Computed values

| Compound | Space group | Case | Theory | Remark | Result |
|---|---|---|---|---|---|
| CoNiGe2 | No. 11 | - | DFT (LDA) | - | density of states within about 0.2 eV of the Fermi level 0.531 states/eV per atom |
| InGa4PAs4 | R3m | at 6 GPa | GFN1-xTB (tight binding) | - | volume 22.1 Å³/atom |
| FePSe | P21/c | +1.5% uniaxial strain along [001], other dimensions held | DFT-r2SCAN | doubtful: the gap is so narrow that the bands may be inverted | hole mass (harmonic mean over directions) 1.069 m_e |
| U2CoPtPb | Pmc21 | - | OFR2 | - | magnetic moment 0.62 μB/atom |
| AuCuSb2O2Se2 | No. 115 | - | sX-LDA | - | calculated band gap 0.45 eV |
| CsSiH | No. 11 | - | LMBJ | - | hole mass (harmonic mean over directions) 0.940 m_e |
| Ti3Cr5 | Im-3m | - | AM05 | - | magnetic moment 0.27 μB/atom |
| Y3GaO | No. 221 | - | DFT-PBEsol | - | formation energy -1.52 eV/atom |